First-principles data

r2SCAN meta-GGA predicts that orthorhombic PbSn<sub>3</sub>CaS<sub>5</sub> in Imm2, #44 has a ΔH<sub>f</sub> of -0.9 eV atom⁻¹.
As measured, Mg2SiO4 (Fd-3m) has a formation enthalpy of -2133 kJ/mol (γ, 298 K). DFT (PBEsol) gives spinel Mg<sub>2</sub>SiO<sub>4</sub> a ΔH<sub>f</sub> of -2.9 eV atom⁻¹.
DFT-LDA predicts that Al4Ga2Sb5As in R3 has a ΔH<sub>f</sub> of -0.2 eV atom⁻¹.
Experiment gives V3Si (Pm-3n) a formation enthalpy of -37 kcal/mol (A15, 298 K). DFT (PBEsol) predicts that cubic V<sub>3</sub>Si has a ΔH<sub>f</sub> of -0.5 eV atom⁻¹.
HSE06 hybrid DFT gives triclinic ordered Ag<sub>2</sub>SnSTe<sub>1.5</sub>Se<sub>0.5</sub> in P1, #1 a ΔH<sub>f</sub> of -0.3 eV atom⁻¹.
DFT (PBEsol) gives cubic AlIrZrMg in F-43m, #216 a ΔH<sub>f</sub> of -0.7 eV atom⁻¹.
HSE06 hybrid DFT predicts that rhombohedral Mg<sub>2</sub>PH in R-3m, #166 has a ΔH<sub>f</sub> of -0.3 eV atom⁻¹.
r2SCAN+D3(BJ)-ATM gives hexagonal LuRbO<sub>2</sub> in P6<sub>3</sub>/mmc, #194 a ΔH<sub>f</sub> of -3.0 eV atom⁻¹.
DFT (PBEsol) predicts that RbKMg2Sb2 in P4mm has a ΔH<sub>f</sub> of -0.6 eV atom⁻¹.
SCAN+rVV10 predicts that rhombohedral Al<sub>2</sub>In<sub>3</sub>NSb<sub>4</sub> in R3m, #160 (remark: doubtful: it includes the strain energy of another functional's geometry) has a ΔH<sub>f</sub> of 0.0 eV atom⁻¹.
PET-OMAD-S+D3(BJ) (machine-learned potential) predicts that monoclinic AuAg<sub>3</sub>C<sub>4</sub>N<sub>4</sub>S<sub>4</sub> in Pm, #6 (remark: doubtful: it relaxed to a cell whose proportions differ from the given one's by over 8%) has a ΔH<sub>f</sub> of 0.3 eV atom⁻¹.
DFT (PBEsol) gives orthorhombic HfLi<sub>2</sub>Cs<sub>2</sub>Se<sub>4</sub> in C222, #21 a ΔH<sub>f</sub> of -1.3 eV atom⁻¹.
vdW-DF2 gives tetragonal Ga<sub>2</sub>AgLiS<sub>4</sub> in I-42m, #121 a ΔH<sub>f</sub> of -0.9 eV atom⁻¹.
r2SCAN meta-GGA gives AgLaPt in P4/nmm a ΔH<sub>f</sub> of -0.9 eV atom⁻¹.
DFT (PBEsol) gives tetragonal Ir<sub>2</sub>TaMg in P4/mmm, #123 a ΔH<sub>f</sub> of -0.5 eV atom⁻¹.
Experiment gives ZnTe (F-43m) a formation enthalpy of -117.6 kJ/mol. PET-OMAD-S (machine-learned potential) predicts that zinc-blende ZnTe has a ΔH<sub>f</sub> of -0.4 eV atom⁻¹.
AM05 gives TaNb2C3 in P-6m2 (remark: doubtful: it includes the strain energy of another functional's geometry) a ΔH<sub>f</sub> of -0.2 eV atom⁻¹.
DFT (PBEsol) predicts that MgZn3Se2Te2 in Pm has a ΔH<sub>f</sub> of -0.6 eV atom⁻¹.
PET-OMAD-S (machine-learned potential) gives rhombohedral AlGaSe<sub>3</sub> in R32, #155 a ΔH<sub>f</sub> of -0.6 eV atom⁻¹.
r2SCAN meta-GGA predicts that triclinic ordered In<sub>0.5</sub>Al<sub>0.25</sub>Ga<sub>0.25</sub>S in P1, #1 has a ΔH<sub>f</sub> of -0.8 eV atom⁻¹.
optPBE-vdW predicts that tetragonal Al<sub>2</sub>Pt<sub>2</sub>Ba in I4/mmm, #139 has a ΔH<sub>f</sub> of -1.0 eV atom⁻¹.
optB88-vdW predicts that titanite-type CaGe<sub>2</sub>O<sub>5</sub> in C2/c, #15 (remark: doubtful: it includes the strain energy of another functional's geometry) has a ΔH<sub>f</sub> of -2.2 eV atom⁻¹.
DFT (PBEsol) gives triclinic TlCs<sub>4</sub>I<sub>3</sub>Cl<sub>2</sub> in P1, #1 a ΔH<sub>f</sub> of -1.6 eV atom⁻¹.
DFT (PBEsol) predicts that rhombohedral GaAl<sub>2</sub>P<sub>3</sub> in R3, #146 has a ΔH<sub>f</sub> of -0.5 eV atom⁻¹.